Simulation summary

compound, space group, case, method, result
TiZrTe4, "P2/m, No. 10", "molybdenum incorporated on the zirconium sublattice, on 1 of 4 sublattice sites", HSE12s, M_tot per cell 2.884 Bohr magnetons; largest atomic spin magnetic moment 2.402 Bohr magnetons
Te4BiAs3Cl4, "Cm, No. 8", -, rev-vdW-DF2, electron band mass 0.20 m_e
PdNi, C2/m, "(001) surface, 8.6 Å film", PBEsol, theoretical energy gap 0.0 eV
TiNbAl2, P4/mmm, -, PBEsol, density of states within about 0.4 eV of the Fermi energy 0.700 states/eV per atom